DFT results

[DFT (PBEsol)] TaNbC (P3m1, No. 156): DOS near E_F (about ±0.4 eV) = 0.376 states/eV per atom
[DFT (PBEsol)] GeSb2Se4 (R-3m), neutral Ge interstitial, under +1.5% of biaxial strain in the (0001) plane (on the ordered crystal's own axes), 28-atom cell: DOS near E_F (about ±0.4 eV) = 0.413 states/eV per atom
[DFT (PBEsol)] MnPd₂ (Pnma, No. 62), Cr incorporated on the Mn sublattice (Cr_{Mn}), 1/8 substitution: DOS near E_F (about ±0.4 eV) = 0.633 states/eV per atom, spin polarization near the Fermi level = -13.58 %, total spin moment m_s of the cell = 0.698 μB, largest single-site spin moment (m_max) = 3.755 μB
[LAK] HfNbIr₂O₈ (C2/m, No. 12), N incorporated on the O sublattice (N_{O}) (next to 1 Hf and 2 Ir), 12.5% N-doped (remark: doubtful: the average over energy may be far from the value at the Fermi level itself, and can even change the other way): DOS near E_F (about ±0.4 eV) = 0.101 states/eV per atom